DFT results

r2SCAN+rVV10 gives the band of the bend of OH bonded to Hf and Si (one mode per cell) at the reacting site after the step O-SiMe3* + HfCl4 → O-HfCl3* + SiMe3Cl (earlier: SiMe3(NMe2) binds at O-H and loses NMe2 as HNMe2) on α-cristobalite SiO2(101) with 4.9 single silanols per nm² (1.6 nm² cell) (remark: not checked against measurements; the product may have lower forms) an infrared intensity (per cell, field normal to the surface) of 140 km/mol.